Simulation summary

According to PBEsol, Ta3NbSi4C8 in I-4m2 has a density of states within about 0.4 eV of the Fermi energy of 0.524 states/eV per atom.
At the r2SCAN level, Hf2NbN3 in I4/mmm, no. 139 (remark: doubtful) shows a density of states within about 0.4 eV of the Fermi energy of 0.348 states/eV per atom.
According to GFN1-xTB (tight binding), Mo3ReS8 in Pmm2, no. 25 (uniaxially strained by -1.5% along [100]) (remark: doubtful: it relaxed to a cell whose proportions differ from the given one's by over 8%) has a density of states within about 0.4 eV of the Fermi energy of 0.235 states/eV per atom, an E_strained − E_unstrained of 1.366 meV/atom and a uniaxial stress (tension positive) of -1.681 GPa.
At the PBEsol level, zinc blende chromium monoantimonide shows a density of states within about 0.4 eV of the Fermi energy of 0.473 states/eV per atom, a spin polarisation near the Fermi level of 96.22 %, a largest local magnetic moment (spin contribution) of 3.132 μB and an E − E(P63/mmc) of 623.5 meV/atom. As measured, CrSb (NiAs type, P63/mmc) has an ordered moment of 2.8 μB (for Cr, neutron diffraction).
At the r2SCAN+D3(BJ) level, La3Ta2N3O4 in I-4m2, no. 119 shows a density of states within about 0.4 eV of the Fermi energy of 0.256 states/eV per atom.
At the PBEsol level, Co5Pd in Amm2, no. 38 ((001) plane strained biaxially by -1.5%) shows a density of states within about 0.4 eV of the Fermi energy of 0.930 states/eV per atom, a spin polarisation near the Fermi level of -57.27 %, a largest local magnetic moment (spin contribution) of 1.702 μB and an average in-plane stress (tensile positive) of -6.449 GPa.
According to MS2, CrTiNbN3 in P-3m1, no. 164 (P-3m1 ordered phase, 33% dissimilar pairs) has a density of states within about 0.4 eV of the Fermi energy of 0.338 states/eV per atom, a spin polarisation near the Fermi level of -16.59 % and a largest local magnetic moment (spin contribution) of 2.491 μB.
At the PBE level, Li4MoFe3P4 in Amm2, no. 38 ((100) plane strained biaxially by -3%, remaining dimensions unchanged) shows a density of states within about 0.4 eV of the Fermi energy of 0.493 states/eV per atom, a spin polarisation near the Fermi level of -28.59 %, a largest local magnetic moment (spin contribution) of 1.325 μB and an average in-plane stress (tensile positive) of -6.167 GPa.
At the WC level, Mg14ZnIn in Amm2 shows a density of states within about 0.4 eV of the Fermi energy of 0.378 states/eV per atom.
According to r2SCAN, WMo2N3 in Cmc21, no. 36 ((001) plane strained biaxially by +1.5%) has a density of states within about 0.4 eV of the Fermi energy of 0.453 states/eV per atom, an E_strained − E_unstrained of 8.959 meV/atom and an average in-plane stress (tensile positive) of 9.621 GPa.
At the revTPSS level, Li2Ti3NbO8 in R-3m, no. 166 shows a density of states within about 0.4 eV of the Fermi energy of 0.417 states/eV per atom.
At the PBE level, Fe9Pt2Ge in Cmmm (-1.5% uniaxial strain along [100], other dimensions held) shows a density of states within about 0.4 eV of the Fermi energy of 0.970 states/eV per atom, a spin polarisation near the Fermi level of -35.33 %, a largest local magnetic moment (spin contribution) of 2.617 μB, an E_strained − E_unstrained of 2.604 meV/atom and a uniaxial stress (tension positive) of -4.638 GPa.
At the rVV10 level, SnCuS2 in P4mm (at 2 GPa) shows a density of states within about 0.4 eV of the Fermi energy of 0.400 states/eV per atom.
According to LDA, TaNbCN in Cm, no. 8 (uniaxially strained by -1.2% along [010]) has a density of states within about 0.4 eV of the Fermi energy of 0.381 states/eV per atom.
At the PBEsol level, TiSn3Se8 in R-3m (on the lattice of TiSn3S8) shows a density of states within about 0.4 eV of the Fermi energy of 0.391 states/eV per atom.
At the PBE+D3 level, B6N5As in Cm, no. 8 shows a density of states within about 0.4 eV of the Fermi energy of 0.114 states/eV per atom.
According to PBEsol, W3MoGeSi7 in Pmm2 (+2.25% shear strain between [001] and [010]) has a density of states within about 0.4 eV of the Fermi energy of 0.143 states/eV per atom, an E_strained − E_unstrained of 4.364 meV/atom and a shear stress of 4.570 GPa.
At the PBE level, Nb8Ni2GaSi in P422, no. 89 shows a density of states within about 0.4 eV of the Fermi energy of 0.841 states/eV per atom.
According to BLYP, MgSn5O6 in P3m1, no. 156 (in the MgZn5O6 lattice) has a density of states within about 0.4 eV of the Fermi energy of 0.270 states/eV per atom.
According to PBE, V2WMoO8 in P-6m2, no. 187 has a density of states within about 0.4 eV of the Fermi energy of 0.234 states/eV per atom, a spin polarisation near the Fermi level of -37.02 % and a largest local magnetic moment (spin contribution) of 0.778 μB.
According to r2SCAN, Hf2ZrTaSe8 in P2/m, no. 10 (uniaxially strained by +0.5% along [010]) (remark: doubtful) has a density of states within about 0.4 eV of the Fermi energy of 0.243 states/eV per atom.
At the PBE level, cadmium osmate in Fd-3m, no. 227 shows a density of states within about 0.4 eV of the Fermi energy of 0.545 states/eV per atom.
At the SCAN level, hP12-WB2 in P63/mmc (-1.6% biaxial strain in the (10-10) plane) shows a density of states within about 0.4 eV of the Fermi energy of 0.241 states/eV per atom.
According to PW91, Pd5In3 in Pbam, no. 55 has a density of states within about 0.4 eV of the Fermi energy of 0.343 states/eV per atom.
According to PBE, Ru2Cu5Al5 in R3, no. 146 ((0001) plane strained biaxially by +2%) has a density of states within about 0.4 eV of the Fermi energy of 0.449 states/eV per atom, an E_strained − E_unstrained of 7.072 meV/atom and an average in-plane stress (tensile positive) of 4.042 GPa.
At the LDA level, Pt2NiAg2Cu7 in Pmm2, no. 25 ((001) plane strained biaxially by +1%) shows a density of states within about 0.4 eV of the Fermi energy of 0.459 states/eV per atom, an E_strained − E_unstrained of 1.140 meV/atom and an average in-plane stress (tensile positive) of 1.487 GPa.
According to vdW-DF-cx, Ta4WTiC6 in C2/m, no. 12 ((100) plane strained biaxially by -1.2%) has a density of states within about 0.4 eV of the Fermi energy of 0.321 states/eV per atom, an E_strained − E_unstrained of 6.138 meV/atom and an average in-plane stress (tensile positive) of -7.741 GPa.
At the r2SCAN level, ZrTa3Nb4N8 in P3m1, no. 156 ((0001) plane strained biaxially by +1%) shows a density of states within about 0.4 eV of the Fermi energy of 0.227 states/eV per atom, an E_strained − E_unstrained of 4.783 meV/atom and an average in-plane stress (tensile positive) of 7.234 GPa.
According to PBEsol, Ta5Nb5N12 in P321, no. 150 (in the Ta5V5N12 lattice) has a density of states within about 0.4 eV of the Fermi energy of 0.260 states/eV per atom.
At the PBE+D3(BJ) level, Mo3NbSe8 in Pmm2, no. 25 (remark: doubtful) shows a density of states within about 0.4 eV of the Fermi energy of 0.279 states/eV per atom.
According to PBE, HfTaMoC3 in C2/m has a density of states within about 0.4 eV of the Fermi energy of 0.389 states/eV per atom and a ΔE relative to the Imm2 configuration of -5.363 meV/atom.
According to rev-vdW-DF2, PdBrI in R3m, no. 160 (in the NiBrI lattice) has a density of states within about 0.4 eV of the Fermi energy of 1.138 states/eV per atom.